Simulation summary

crystal & system & theory & remark & result \\
\hline
amorphous GaZnO_x (Ga/Zn = 1/1) & O atom (bonded to 1 Ga and 2 Zn; 3.78 Å from the defect) at an O vacancy (charge +2; the missing O was bonded to 1 Ga and 3 Zn; nearest metals Ga at 2.5 Å, Zn at 2.6 Å, Zn at 2.7 Å, Zn at 2.8 Å and Ga at 3.6 Å) & LAK on r2SCAN geometries & such values missed their lab check; a learned potential made the glass; includes a lasting rearrangement of the glass & ¹⁷O QCC (C_Q) 4.63 MHz \\
low-density non-crystalline InGaZnO4 (mass density 5.24 g/cm³) & O atom (bonded to 1 In, 1 Ga and 1 Zn; 3.19 Å from the defect) at an O vacancy holding one H (charge -1; as H on metal; the missing O was bonded to 1 Ga and 2 Zn; nearest metals Zn at 1.3 Å, Zn at 1.6 Å, Ga at 1.7 Å, In at 3.1 Å and Zn at 3.5 Å) & r2SCAN meta-GGA & such values missed their lab check; a learned potential made the glass; metals trap two of the electrons, and in HSE06 such forms are almost never as stable as charge +1 & ¹⁷O QCC (C_Q) 4.88 MHz; EFG tensor asymmetry 0.30 \\
amorphous In-Ga-Zn-O (In:Ga:Zn = 2:1:1) & O atom (bonded to 2 In and 1 Ga; 3.86 Å from the defect) at interstitial H (charge +1; as a hydroxyl; nearest metals In at 2.4 Å, In at 2.5 Å, Ga at 2.6 Å, In at 2.8 Å and In at 3.0 Å) & r2SCAN meta-GGA & such values missed their lab check; a learned potential made the glass & ¹⁷O QCC (C_Q) 4.56 MHz; EFG tensor asymmetry 0.54 \\
amorphous InZnO_x (In/Zn = 1/5) & O atom (bonded to 1 In and 3 Zn; 3.46 Å from the defect) at interstitial H (charge -1; as a hydroxyl; nearest metals Zn at 2.4 Å, Zn at 2.5 Å, Zn at 2.5 Å, Zn at 2.6 Å and Zn at 2.7 Å) & r2SCAN meta-GGA & such values missed their lab check; a learned potential made the glass; metals trap two of the electrons, and in HSE06 such forms are almost never as stable as charge +1; includes a lasting rearrangement of the glass & ¹⁷O QCC (C_Q) -1.85 MHz; EFG tensor asymmetry 0.85 \\
amorphous In-Ga-Zn-O (In:Ga:Zn = 5:1:3) & O atom (bonded to 2 In and 2 Zn; 2.92 Å from the defect) at interstitial H (charge -1; as H on metal; nearest metals In at 1.8 Å, In at 2.3 Å, In at 2.4 Å, Zn at 2.7 Å and In at 3.4 Å) & LAK on r2SCAN geometries & such values missed their lab check; a learned potential made the glass; usually not the lowest form at this charge; includes a lasting rearrangement of the glass & ¹⁷O QCC (C_Q) 1.51 MHz \\
amorphous In-Ga-Zn-O (In:Ga:Zn = 10:1:1) & O atom (bonded to 2 In and 2 Zn; 3.49 Å from the defect) at an O vacancy holding one H (charge +1; as H on metal; the missing O was bonded to 3 In and 1 Zn; nearest metals In at 2.1 Å, In at 2.2 Å, Zn at 2.4 Å, In at 2.8 Å and In at 3.4 Å) & r2SCAN meta-GGA & such values missed their lab check; a learned potential made the glass & ¹⁷O QCC (C_Q) 1.91 MHz; EFG tensor asymmetry 0.32 \\
amorphous In-Ga-Zn oxide (In:Ga:Zn = 3:1:2) & O atom (bonded to 2 In and 1 Ga; 2.83 Å from the defect) at an O vacancy (charge 0; the missing O was bonded to 1 In, 1 Ga and 2 Zn; nearest metals In at 1.4 Å, Zn at 1.8 Å, Zn at 2.6 Å, Ga at 3.0 Å and Ga at 3.6 Å) & r2SCAN meta-GGA & such values missed their lab check; a learned potential made the glass & ¹⁷O QCC (C_Q) 4.06 MHz; EFG tensor asymmetry 0.59 \\
amorphous In-Ga-Zn oxide (In:Ga:Zn = 1:2:1) & O atom (bonded to 1 In, 2 Ga and 1 Zn; 2.98 Å from the defect) at interstitial H (charge -1; as a hydroxyl; nearest metals Zn at 2.3 Å, Zn at 2.4 Å, Ga at 2.5 Å, In at 2.7 Å and In at 3.0 Å) & LAK on r2SCAN geometries & such values missed their lab check; a learned potential made the glass; metals trap two of the electrons, and in HSE06 such forms are almost never as stable as charge +1 & ¹⁷O QCC (C_Q) 3.65 MHz \\